N on O's site next to S on O's site in beta-Ga2O3 [C2/m] (charge 0, spin 1/2, on the O site with 3 Ga at a mean 1.91 Å and the O site with 3 Ga at a mean 1.87 Å, about C1 symmetry, nucleus: Ga with 2 O at 1.82 to 1.84 Å, 1 N at 1.86 Å and 1 S at 2.19 Å, 1.86 Å from the atom with the most spin) was studied in hybrid DFT (HSE06) (remark: this charge is never the stable one; the isotropic part lacks core polarization), where its ⁶⁹Ga isotropic hyperfine coupling equals -132 MHz and its Ga-69 dipolar hyperfine constant A_dip (A∥ = A_iso + 2A_dip) equals 2.68 MHz.
Zn on Ga's site next to Zn on Ga's site in wurtzite GaN [P63mc] (charge 0, spin 1, about Cs symmetry, nucleus: Ga with 4 N at 1.92 to 1.96 Å, 3.83 Å from the atom with the most spin) was studied in hybrid DFT (HSE06) (remark: probably depends on the cell's size; the isotropic part lacks core polarization), where its ⁶⁹Ga isotropic hyperfine coupling equals -38.8 MHz and its Ga-69 dipolar hyperfine constant A_dip (A∥ = A_iso + 2A_dip) equals 0.93 MHz.
Within DD-PBE0 on HSE06 geometries, the silicon–silicon complex (Si(Ga)–Si(Ga)) in zinc-blende gallium monophosphide (charge +1, spin 1/2, about C2v symmetry, nucleus: Ga with 4 P at 2.34 to 2.37 Å, 3.86 Å from the atom with the most spin, mean of 2 alike) (remark: the isotropic part lacks core polarization) is found to have a ⁶⁹Ga isotropic hyperfine coupling of 238 MHz and a Ga-69 dipolar hyperfine constant A_dip (A∥ = A_iso + 2A_dip) of 8.22 MHz.
Within r2SCAN on HSE06 geometries, the arsenic–tellurium complex (As(Ga)–Te(As)) in zinc-blende gallium monoarsenide (charge 0, spin 1/2, about C3v symmetry, nucleus: Ga with 4 As at 2.45 to 2.46 Å, 8.11 Å from the atom with the most spin, mean of 6 alike) (remark: the isotropic part lacks core polarization; in a test radical the isotropic part was over 25% off the all-electron value) is found to have a ⁶⁹Ga isotropic hyperfine coupling of 57.4 MHz and a Ga-69 dipolar hyperfine constant A_dip (A∥ = A_iso + 2A_dip) of 1.08 MHz.